With PBE0-D3(BJ), we obtain for the gas-phase reaction NHI2 → NHI + I an initial-state N-I bond length for the ligand that is lost of 2.070 Å, a total bond order to the leaving ligand (Wiberg-Mayer analysis) of 0.96, a relaxed bond force constant k_relaxed for the bond that dissociates of 212 N/m, a q_Bader(LG), reactant (LG = leaving group) of 0.28 e and an electronic dissociation energy to unrelaxed fragments of 166 kJ/mol.